DFT results

[transition-state theory on optB88-vdW//r²SCAN+rVV10] monoclinic HfO2(001) (aminated, bridging NH2: 3.8 nm⁻², bridging OH: 3.8 nm⁻²), HfCl4 adsorbed on a full inhibitor layer of aniline (bound by aniline + NH2* → C6H6N* + NH3; 3.8 per nm²), in-plane cell area 1.06 nm², pressure of the gas 10 Pa (remark: not checked against measurements; the slab has a lower form; with estimated vibrations): log10(equilibrium coverage) of the molecularly adsorbed species at 250 °C, as a fraction of sites and with reactions neglected = -6.9
[HSE06-D3(BJ)//r²SCAN+rVV10] model native oxide of Mo: a-MoO3, 4.1 OH nm⁻², reaction Ru(tmm)(CO)3 → Ru(tmm)(CO)2* + CO (Ru(tmm)(CO)3 = tricarbonyl(trimethylenemethane)ruthenium) at a full inhibitor layer of aniline (bound by aniline + OH* → C6H6N* + H2O; 2.7 per nm²), less one molecule per cell,, 1.46 nm² periodic slab model (remark: not checked against measurements; from a constrained structure, not a true saddle; one patch of a glass that a learned potential made): ΔE‡ relative to the separated reactants = 1.16 eV, activation energy Ea referenced to the adsorbed state = 2.26 eV, change in transition-state energy on inhibition, inhibited minus uninhibited, most favourable site on each surface = 0.13 eV
[transition-state theory on rev-vdW-DF2//r²SCAN+rVV10] bare ruthenium(0001), reaction [C2H5O]* + Ru(EtCp)(dmpd) → dmpd* + [C2H5O]Ru(EtCp) (Ru(EtCp)(dmpd) = (2,4-dimethylpentadienyl)(ethylcyclopentadienyl)ruthenium) at a full inhibitor layer of ethanol (bound by EtOH → C2H5O* + ½ H2; 5.7 per nm²), less one molecule per cell,, in-plane cell area 1.57 nm², pressure of the gas 10 Pa (remark: not checked against measurements; from a constrained structure, not a true saddle; the separated products may be too high; with estimated vibrations): log10 of the site-normalized net reaction rate in s⁻¹ at 150 °C, with competing channels neglected = -35.9, log10 of the site-normalized net reaction rate in s⁻¹ at 250 °C, with competing channels neglected = -29.3, log10 of the site-normalized net reaction rate in s⁻¹ at 350 °C, with competing channels neglected = -24.7
[transition-state theory on r²SCAN+rVV10] bare molybdenum(110), reaction C4H10N* + H2 → BuNH2 + H* at a full inhibitor layer of butylamine (bound by BuNH2 → C4H10N* + ½ H2; 5.9 per nm²), in-plane cell area 1.54 nm², pressure of the gas 10 Pa (remark: this method missed its lab check on layers' densities and losses): Arrhenius activation energy for desorption of the gaseous product at 250 °C = 1.07 eV, log10 of the product desorption prefactor in s⁻¹ (250 °C) = 18.0, base-10 logarithm of the product desorption rate constant in s⁻¹ at 250 °C = 7.7
[transition-state theory on optB88-vdW//r²SCAN+rVV10] bare rhodium(111), reaction Hf(NMe2)4 → Hf(NMe2)3* + NMe2* (Hf(NMe2)4 = tetrakis(dimethylamido)hafnium) at a full inhibitor layer of butanethiol (bound by BuSH → C4H9S* + ½ H2; 7.0 per nm²), in-plane cell area 0.99 nm², pressure of the gas 10 Pa (remark: not checked against measurements; a structure isn't fully relaxed; a surface atom is drawn up, over an unknown barrier; from a constrained structure, not a true saddle; its electronic state is in doubt; r2SCAN+rVV10's magnetism here may be an artefact; the top may be a constrained point on the way into the layer; with estimated vibrations): log10 of the rate constant from the adsorbed state in s⁻¹ at 250 °C = -38.7
[r²SCAN+rVV10] bare tungsten(110), reaction MoCl5 → MoCl4* + Cl* at a full inhibitor layer of benzoic acid (bound by PhCOOH → C7H5O2* + ½ H2; 2.0 per nm²), 1.48 nm² periodic slab model (remark: not checked against measurements; the inhibitors move aside, over an unknown barrier): reaction energy with the products still adsorbed, referenced to the separated reactants = -1.63 eV
[optB88-vdW//r²SCAN+rVV10] bare copper(111), reaction [C12H28NSi]* + HfCp(NMe2)3 → NMe2* + [C12H28NSi]Hf(C5H5)(NMe2)2* (HfCp(NMe2)3 = (cyclopentadienyl)tris(dimethylamido)hafnium) at a full inhibitor layer of (dimethylamino)dimethyl(octyl)silane (bound by SiMe2(nOct)(NMe2) → SiC12H28N* + ½ H2; 1.3 per nm²), 1.48 nm² periodic slab model (remark: not checked against measurements): ΔE‡ relative to the separated reactants = 1.53 eV, activation energy Ea referenced to the adsorbed state = 2.53 eV, reaction energy with the products still adsorbed, referenced to the separated reactants = 0.39 eV
[rev-vdW-DF2//r²SCAN+rVV10] β-Si3N4(0001) (surface coverage per nm²: 6.0 Cl, 6.0 NH), MoCl5 adsorbed, 1.50 nm² periodic slab model (remark: not checked against measurements): adsorption energy for molecular (undissociated) adsorption, negative if favorable = -0.34 eV